1. HfTh₂Te₆ [#162]: r²SCAN+rVV10 net spin moment 0.00 μB per atom
2. cubic elpasolite LuNaRb₂F₆: HSE net spin moment 0.00 μB per atom
3. ThSrCsF₇ [#38]: HSE net spin moment 0.00 μB per atom
4. Zr₂IBrCl₂ [#6]: r²SCAN+rVV10 net spin moment 0.00 μB per atom